Computed values

compound & symmetry & method & result \\
\hline
Hf₃Zr₂Pt₃ & P6₃/mcm, No. 193 & DFT-r2SCAN & imaginary dielectric function ε_2 (interband only) at 3 eV 13; imaginary dielectric function ε_2 (interband only) at 5 eV 13 \\
PtTe₂ & R3̄m, No. 166 & r2SCAN+rVV10 & imaginary dielectric function ε_2 (interband only) at 3 eV 12; imaginary dielectric function ε_2 (interband only) at 5 eV 11 \\
LaIrAuGe2 & P4/nmm & DFT-r2SCAN & imaginary dielectric function ε_2 (interband only) at 3 eV 11; imaginary dielectric function ε_2 (interband only) at 5 eV 8.3 \\
Ti₂TaAl₃ & Cmmm, No. 65 & DFT-r2SCAN & imaginary dielectric function ε_2 (interband only) at 0.5 eV 63; imaginary dielectric function ε_2 (interband only) at 0.75 eV 32; imaginary dielectric function ε_2 (interband only) at 1 eV 28; imaginary dielectric function ε_2 (interband only) at 1.25 eV 24; imaginary dielectric function ε_2 (interband only) at 1.5 eV 21; imaginary dielectric function ε_2 (interband only) at 2 eV 16 \\
LaCu2SiP & I4mm & DFT-r2SCAN & imaginary dielectric function ε_2 (interband only) at 0.5 eV 18; imaginary dielectric function ε_2 (interband only) at 0.75 eV 16; imaginary dielectric function ε_2 (interband only) at 1 eV 20; imaginary dielectric function ε_2 (interband only) at 1.25 eV 20; imaginary dielectric function ε_2 (interband only) at 1.5 eV 22; imaginary dielectric function ε_2 (interband only) at 2 eV 17 \\
Ir₂Al₅ & Cccm, No. 66 & DFT-r2SCAN & imaginary dielectric function ε_2 (interband only) at 3 eV 15; imaginary dielectric function ε_2 (interband only) at 5 eV 11 \\
Ti2Ni3CuAl2 & P3m1 & DFT-r2SCAN & imaginary dielectric function ε_2 (interband only) at 3 eV 19; imaginary dielectric function ε_2 (interband only) at 5 eV 6.3 \\
ordered Pt₃In₀.₇₅Ga₀.₂₅ & P4/mmm, No. 123 & DFT-r2SCAN & imaginary dielectric function ε_2 (interband only) at 0.5 eV 28; imaginary dielectric function ε_2 (interband only) at 0.75 eV 29; imaginary dielectric function ε_2 (interband only) at 1 eV 29; imaginary dielectric function ε_2 (interband only) at 1.25 eV 24; imaginary dielectric function ε_2 (interband only) at 1.5 eV 26; imaginary dielectric function ε_2 (interband only) at 2 eV 41 \\
Sc₂RuZn₃ & R3̄m, No. 166 & DFT-r2SCAN & imaginary dielectric function ε_2 (interband only) at 0.5 eV 60; imaginary dielectric function ε_2 (interband only) at 0.75 eV 35; imaginary dielectric function ε_2 (interband only) at 1 eV 26; imaginary dielectric function ε_2 (interband only) at 1.25 eV 22; imaginary dielectric function ε_2 (interband only) at 1.5 eV 22; imaginary dielectric function ε_2 (interband only) at 2 eV 22 \\
HfPtZn₂ & F4̄3m, No. 216 & DFT-r2SCAN & imaginary dielectric function ε_2 (interband only) at 0.5 eV 0.43; imaginary dielectric function ε_2 (interband only) at 0.75 eV 4.7; imaginary dielectric function ε_2 (interband only) at 1 eV 25; imaginary dielectric function ε_2 (interband only) at 1.25 eV 38; imaginary dielectric function ε_2 (interband only) at 1.5 eV 44; imaginary dielectric function ε_2 (interband only) at 2 eV 15 \\
GeTe & P3m1, No. 156 & r2SCAN+rVV10 & imaginary dielectric function ε_2 (interband only) at 3 eV 17; imaginary dielectric function ε_2 (interband only) at 5 eV 11 \\
AuGeTe₄ & C2/m, No. 12 & r2SCAN+rVV10 & imaginary dielectric function ε_2 (interband only) at 0.5 eV 117; imaginary dielectric function ε_2 (interband only) at 0.75 eV 78; imaginary dielectric function ε_2 (interband only) at 1 eV 64; imaginary dielectric function ε_2 (interband only) at 1.25 eV 49; imaginary dielectric function ε_2 (interband only) at 1.5 eV 33; imaginary dielectric function ε_2 (interband only) at 2 eV 14 \\
Y₆CTe₅ & C2/m, No. 12 & r2SCAN+rVV10 & imaginary dielectric function ε_2 (interband only) at 3 eV 6.0; imaginary dielectric function ε_2 (interband only) at 5 eV 11 \\
PdPtZnAl & F4̄3m, No. 216 & DFT-r2SCAN & imaginary dielectric function ε_2 (interband only) at 0.5 eV 41; imaginary dielectric function ε_2 (interband only) at 0.75 eV 12; imaginary dielectric function ε_2 (interband only) at 1 eV 4.5; imaginary dielectric function ε_2 (interband only) at 1.25 eV 2.6; imaginary dielectric function ε_2 (interband only) at 1.5 eV 2.4; imaginary dielectric function ε_2 (interband only) at 2 eV 4.4 \\
VNi₃Zn₂ & P4/mmm, No. 123 & DFT-r2SCAN & imaginary dielectric function ε_2 (interband only) at 3 eV 15; imaginary dielectric function ε_2 (interband only) at 5 eV 7.7 \\
ZrTaNb₃ & Cmcm, No. 63 & DFT-r2SCAN & imaginary dielectric function ε_2 (interband only) at 3 eV 17; imaginary dielectric function ε_2 (interband only) at 5 eV 18 \\